Calculated properties

When SnSiC4P8 [P-43m, No. 215] is calculated with TM, the formation energy is 1.52 eV per atom.
We ran HSE06 on Ag2MgSnSe2Te2 [C2, No. 5] and found that its computed smallest direct gap is 0.965 eV and its hole mass (harmonic mean over directions) is 0.305 m_e.
We ran DD-RSH-CAM on MgCdS2 [Pmc21, No. 26] and found that its computed smallest direct gap is 3.869 eV.
We ran PBEsol on InAl2P2Sb [Cm] and found that its bulk modulus is 68 GPa.